First-principles data

vdW-DF2 run on GaAl2N2As (space group P3m1) finished: density of states within about 0.4 eV of the Fermi level = 0.150 states/eV per atom